Computed values

r2SCAN, averaged at 300 K predicts that FePS (P21/c, monoclinic) has a mean hole mass of 1.949 mₑ. r2SCAN, averaged at 300 K gives 2H-CdI2 a mean hole mass of 0.96 mₑ. r2SCAN+rVV10, averaged at 300 K predicts that GaPSeS3 (P1, triclinic) has a mean hole mass of 0.85 mₑ. r2SCAN, averaged at 300 K gives ZnMnCa2Sb2F2 (P-4m2, tetragonal) a mean hole mass of 0.30 mₑ. r2SCAN+rVV10, averaged at 300 K gives Al2InP3 (Imm2, orthorhombic) a mean hole mass of 0.49 mₑ. r2SCAN+D4, averaged at 300 K predicts that BiZnAsBr2 (Pm) has a mean hole mass of 0.31 mₑ. r2SCAN, averaged at 300 K gives WAg2S4 (I-42m, tetragonal) a mean hole mass of 1.13 mₑ. r2SCAN, averaged at 300 K predicts that YLiS2 (P-3m1, trigonal) has a mean hole mass of 0.80 mₑ.